crystal	space group	system	experiment	method	remark	static dielectric constant
tetragonal Mg2SiS4	#121	-	-	DFT-PBEsol	-	7.1
tetragonal Mg2SnGeN4	#82	-	-	DFT-PBEsol	-	9.9
trigonal AlGeO3	#162	-	-	DFT-PBEsol	-	8.6
rhombohedral rhodium trifluoride (RhF3)	#167	-	-	DFT-r2SCAN	-	6.7
monoclinic Sc2SnSiO7	#8	in the unit cell of Sc2SnGeO7	-	DFT-PBEsol	-	12.2
wurtzite MgSe	P63mc	+2% biaxial strain in the (0001) plane, other dimensions held	-	r2SCAN+D3(BJ)-ATM	-	7.0
tetragonal Sr2ZnTe2F2	#115	(100) biaxial strain, ε = +1.2%	-	DFT-r2SCAN	-	12.3
orthorhombic CaMg2CdO4	#65	-	-	DFT-PBEsol	-	31.6
Li2AlRhO4	P2/m	-	-	DFT-PBEsol	-	15.9
cubic TiAuAl	#216	-	-	DFT-PBEsol	doubtful	29.3
Cs3AuBr2	Immm	-	-	DFT-PBEsol	-	6.1
BaCaSe2	R-3m	-	-	DFT-PBEsol	-	13.1
cubic Mg3NSb	#221	at 10 GPa	-	DFT-PBEsol	doubtful	27.5
CaIrO3-type magnesium metasilicate	-	[010] axis strained uniaxially by +1%	unstrained MgSiO3 (enstatite, Pbca): static permittivity 8 (typical rounded value, at MHz to GHz)	DFT-PBEsol	-	14.8
monoclinic CsKH2S2	#6	(100) biaxial strain, ε = +2%	-	DFT-r2SCAN	-	8.9
NaLiAg2HfS4	P-42m	-2% biaxial strain in the (001) plane	-	DFT-PBEsol	-	6.5
hexagonal NaCaLuH6	#174	-1.5% biaxial (0001) strain at constant perpendicular cell length	-	DFT-PBEsol	-	10.7
cubic calcium magnesium silicide (CaMgSi)	#216	-	-	DFT-PBEsol	doubtful	17.4
tetragonal MgZn4S5	#82	-	-	DFT-r2SCAN	-	8.1
wurtzite cadmium sulfide	#186	-	static permittivity 8.9 (hexagonal, single crystal)	AM05	doubtful	9.6
tetragonal LiYS2	#141	-	-	DFT-PBEsol	-	20.3
RaBi2O6	P-31m	-	-	DFT-PBEsol	-	12.2
monoclinic Ba3Sr3Te2Se4	#5	-	-	DFT-r2SCAN	-	13.0
monoclinic Li2In2SeS3	#5	-	-	DFT-PBEsol	-	8.4